Calculated properties

Calculations on a recoiling O atom in IGZO (layered, Ga/Zn-ordered structure, axes b < a < c, bonded to 1 Ga and 3 In, 182-atom cell at 0 K, kicked about 3° off [100], 62° from pointing at a bonded neighbour, on a line that passes 0.9 Å from the In atom 3.9 Å ahead) with r2SCAN molecular dynamics (remark: may be off, as a trajectory didn't conserve energy well) yield a maximum PKA displacement at a recoil energy of 14.3 eV of 4.00 Å.